First-principles data

At the PBE level, BiRuO3 (space group R3c) shows a C33 of 130.6 GPa and a C44 of 75.89 GPa.